Crystal, Symmetry, System, Functional, Remark, Result
Cl-terminated Si(001)-(2×1), -, "reaction SiCl2(g) + Cl* → SiCl3* (insertion in a surface bond) at a surface Ge atom next to Si, 2.36 nm² cell", transition-state theory on ωB97M-V//r2SCAN+rVV10 with a CCSD(T) cluster correction, not checked against measurements, "log10 of the rate of crossing the barrier in s⁻¹ (from the gas at 1 Torr, per free site, 400 °C) -0.2; log10 of the rate of crossing the barrier in s⁻¹ (from the gas at 1 Torr, per free site, 600 °C) 0.2; log10 of the rate of crossing the barrier in s⁻¹ (from the gas at 1 Torr, per free site, 800 °C) 0.5; log10 of the rate of crossing the barrier in s⁻¹ (from the gas at 1 Torr, per free site, 1000 °C) 0.7; log10 of the rate constant of crossing the barrier in s⁻¹ (from the adsorbed state, 400 °C) 8.7; log10 of the rate constant of crossing the barrier in s⁻¹ (from the adsorbed state, 600 °C) 9.4"
"hydroxylated monoclinic ZrO2(-111), with 4.5 bridging OH per nm², carrying the product of O-H* + MoO2Cl2 → O-MoO2Cl* + HCl", -, "H2 adsorbed, 1.33 nm² cell", r2SCAN+rVV10, not checked against measurements; the precursor's own reaction is doubtful, molecular adsorption energy (negative if bound) -0.19 eV
"single Ru adatom on freestanding graphene with one C vacancy, lattice expanded 2% in both in-plane directions", -, -, rev-vdW-DF2 on r2SCAN+rVV10 geometries, not checked against measurements; leaving the opening costs more, barrier to pass through the sheet from where it lands 3.33 eV
Ga dangling bond (backed by three As) with added OH near the interface of Al2O3 on In0.5Ga0.5As(110), -, "0.8 Å into the In0.5Ga0.5As from interface 2, the lower (110) face of In0.5Ga0.5As against Al2O3", hybrid DFT (HSE06), one site in one model; shallow levels aren't counted; a lower structure may be missing; the passivant also bonds to other atoms; includes a wider rearrangement of the stack, stable charge across the gap of In0.5Ga0.5As 0.00 e
the reaction CH2CHC(O)CHCHCCH* → CHCHC(O)CHCHCCH* + H* on Mo(110), -, -, r2SCAN+rVV10//rev-vdW-DF2, not checked against measurements, reaction energy (each species adsorbed separately) -0.67 eV
"1L MoS₂, oxygen-for-sulfur substitution, 11.5 atoms/nm²", -, 1.40 nm² cell, rev-vdW-DF2//r2SCAN+rVV10, -, shift of the vacuum level from the unmodified surface (against the potential deep in the slab) 1.47 eV
"model SiOCH: methylated a-SiO₂, 2.8 Si-CH₃ nm⁻², 1.4 OH nm⁻²", -, "reaction O-H* + Ru(dmbd)(CO)3 → O-Ru(CO)3(dmbd·H)* (Ru(dmbd)(CO)3 = tricarbonyl(2,3-dimethylbutadiene)ruthenium), 1.45 nm² cell", HSE06-D3(BJ)//r2SCAN+rVV10, not checked against measurements; one patch of a glass that a learned potential made; the slab may have a lower form, reaction energy (from the separated reactants to the adsorbed products) -0.66 eV
a-InGaZnO₄ cooled at a rate of 270 × 10¹² K/s, -, "O atom (bonded to 3 In and 1 Zn; 2.76 Å from the defect) at interstitial H (charge -1; as H on metal; nearest metals Zn at 1.6 Å, In at 1.9 Å, Zn at 2.9 Å, In at 3.1 Å and Ga at 3.2 Å)", DFT (r2SCAN), "not checked against measurements; a learned potential made the glass; usually not the lowest form at this charge; without the cell's charged background, about 0.2 eV higher per unit of positive charge; with the core hole its sign may differ", initial-state O 1s binding-energy shift (relative to its element's mean in the defect-free film) 0.11 eV; initial-state O 1s binding-energy shift (relative to the same atom without the defect) -0.27 eV
CH₃CH₂CHC(a) → CH₃CHCHC(a) + H(a) on the Ru(101̄1) facet, -, -, harmonic transition-state theory on rev-vdW-DF2, this method missed its lab check on barriers, "log10 of the forward rate constant in s⁻¹ (200 °C) 11.6; log10 of the forward rate constant in s⁻¹ (300 °C) 11.8; log10 of the forward rate constant in s⁻¹ (400 °C) 12.0; log10 of the backward rate constant in s⁻¹ (300 °C, per site at unit coverages) 6.7"
"Ta/N co-substituted polar orthorhombic ZrO₂, Ta at 6.25% of the cation sublattice and N at 3.12% of the anion sublattice", -, "stress-free, one quasi-random Zr30Ta2O62N2 cell", r2SCAN+rVV10, -, mean Born effective charge of Ta 6.22 e; mean Born effective charge of Zr 5.39 e; mean Born effective charge of O -2.70 e; mean Born effective charge of N -3.30 e
SrTiO₃-based perovskite alloy with 1 La on the Sr sublattice and 1 Al on the Ti sublattice per 4 formula units, -, "lowest arrangement found, (110) film at +2% biaxial strain, space group P1, pseudocubic axes a ≤ b", DFT-LDA, "the same calculation in r2SCAN+rVV10 missed its lab check; functionals disagree on how polar it is; for one orientation of the dopants; the cell is polar, so this may be a frozen ferroelectric's response; r2SCAN+rVV10 missed a lab check of how strain shifts anatase's soft mode; omits the quantum motion that keeps real SrTiO3 non-polar", soft-mode frequency along a 81 cm-1; soft-mode frequency along b 68 cm-1; soft-mode frequency along c 130 cm-1; soft-mode share of the ionic permittivity along a 0.48; soft-mode share of the ionic permittivity along b 0.18; soft-mode share of the ionic permittivity along c 0.43
single Cr adatom on suspended monolayer 1H (trigonal prismatic) MoS₂ with one Mo site occupied by Nb, -, -, HSE06+rVV10 on r2SCAN+rVV10 geometries, not checked against measurements; assumes that the spin changes freely, barrier to pass through the sheet from where it lands 4.83 eV
alpha-GeSe, "Pnma, #62", Ni-for-Ge substitution, r2SCAN+rVV10 with HSE06 band edges, less sure for a partly filled d or f shell; this method missed its lab check, transition level above valence band (0/-1) 0.67 eV; transition level below conduction band (0/-1) 0.69 eV; transition level above valence band (-1/-2) 0.93 eV; transition level below conduction band (-1/-2) 0.43 eV
clean W(110), -, "Si atom (in H7NSi3; bonded to 3 H and N, and to 2 W of the surface) of reacted trisilylamine (split into H8NSi3 (on W) and H (on W)), coverage 0.88 per nm²", RPBE ΔSCF on r2SCAN+rVV10 geometries, not checked against measurements; other products may be lower, "core-level Si 2p3/2 binding-energy shift (relative to Si bonded to 3 H and N in gaseous SiH3(NSi2H6), after adding the adsorbate-free surface's work function) -1.91 eV"
Ta₂O₅ glass, -, "reaction Ta-O + NH3 → Ta-NH2 + H-O of one molecule with one Ta-O bond, at one 2.04 Å bond picked for a low transition state, with the attacked Ta bonded to 6 O, and the leaving O to 2 Ta at an angle of 110° to the bond, before the molecule comes", r2SCAN+rVV10, a learned potential made the glass, Bader charge of the attacked Ta 2.97 e; Bader charge of the leaving O -1.12 e
Si–N bond-breaking reaction between H₃PO₄ and SiF₃-NH₂ (silicon nitride in the cluster approximation) under aqueous conditions, -, "3 further explicit waters, etchant at 1 mol/L, associative path", LC-ωPBE-D3(BJ)/SMD//B3LYP-D4, "this method missed its lab check; the change with temperature is unreliable; another path, with a much lower barrier, may be taken instead; ωB97M-V's Si-N barriers are far below those from measured etch rates", "log10 of the Eyring rate per bond in s⁻¹ (80 °C, 1 mol/L of etchant) 2.4; log10 of the Eyring rate per bond in s⁻¹ (160 °C, 1 mol/L of etchant) 4.4"
"(110) facet of CoSi₂, Co/Si-terminated, with adsorbed SiCl", -, 1.21 nm² cell, r2SCAN+rVV10//rev-vdW-DF2, "not checked against measurements; the surface itself rearranges; at best metastable in rev-vdW-DF2; a forced packing, past saturation", "mean formation energy per adsorbate (10.7 per nm², against SiH4(g), HCl(g) and H2(g)) -1.13 eV"
gas-phase reaction SiHF3 → SiF2 + HF, -, -, optB88-vdW//PBE0-D3(BJ), the same calculation in ωB97M-V missed its lab check on main-group barriers, activation enthalpy at 298 K (one step) 326.9 kJ/mol
Cu2O(100) with 5.6 bridging OH per nm² (a model of copper's native oxide), -, "reaction O-H* + Ru(cymene)(chd) → O-Ru(cymene)(chd·H)* (Ru(cymene)(chd) = (1,3-cyclohexadiene)(p-cymene)ruthenium), 1.43 nm² cell, gas at 10 Pa", transition-state theory on r2SCAN+rVV10, this method missed its lab check on sticking probabilities; a lower path may exist; crowded by its periodic images, "Arrhenius activation energy of the reaction from the adsorbed state (250 °C) 1.28 eV; log10 of the prefactor of the reaction from the adsorbed state in s⁻¹ (250 °C) 11.2; log10 of the rate constant of the reaction from the adsorbed state in s⁻¹ (250 °C) -1.1; log10 of the forward rate per site in s⁻¹, ignoring the reverse reaction (250 °C) -3.7"
an extra Y atom in organosilicate glass (SiCOH) with two methyl groups to three Si, -, "charge 0, mean over cells' lowest sites", DFT (r2SCAN), not checked against measurements; the glass is a bond-switching model, solution energy (against bulk Y) 0.99 eV; solution energy (against a free Y atom) -3.12 eV
clean MgO(100), -, "C atom (bonded to 3 H and C; one of 2 alike) of intact adsorbed ZnEt2, coverage 0.71 per nm²", r2SCAN ΔSCF on r2SCAN+rVV10 geometries, not checked against measurements, core-level C 1s binding-energy shift (relative to C bonded to 3 H and C in gaseous ZnEt2) -1.33 eV; initial-state part of the C 1s shift (relative to C bonded to 3 H and C in gaseous ZnEt2) -0.39 eV; final-state (screening) part of the C 1s shift (relative to C bonded to 3 H and C in gaseous ZnEt2) -0.94 eV
m-HfO₂, -, "Cr-for-Hf substitution, charge -1, spin 3/2, about C1 symmetry, nucleus: Hf with 7 O at 2.04 to 2.24 Å, 3.09 Å from the atom with the most spin", DD-PBE0 on HSE06 geometries, hardly checked against measurements for such a metal; the isotropic part lacks core polarization, isotropic ¹⁷⁷Hf hyperfine coupling a 6.48 MHz; axial ¹⁷⁷Hf hyperfine coupling b (A∥ = a + 2b) 0.26 MHz
a-Si₃N₄ surface bearing 4.3 NH₂ groups and 4.3 NH groups per nm², -, "Mo(CO)6 adsorbed on a full inhibitor layer of HCOOH (bound by HCOOH + NH2* → CHO2* + NH3; 4.3 per nm²), 1.16 nm² cell", rev-vdW-DF2//r2SCAN+rVV10, not checked against measurements; one patch of a glass that a learned potential made; the slab has a lower form, molecular adsorption energy (negative if bound) -0.46 eV
copper interstitial in amorphous Zr₄₁Si₁₁N₄₈, -, "relaxed from the largest voids, mean over sites", RPBE on r2SCAN geometries, not checked against measurements; a learned potential made the glass, solution energy (against bulk Cu) 0.75 eV